Simulation summary

## Mn1 S1 (space group Cmc21)
BLYP+U results
maximum site-projected spin moment: 4.420 μ_B
observed: Mn1 S1 (α, Fm-3m): ordered moment = 5 μB (for Mn, 4.2 K)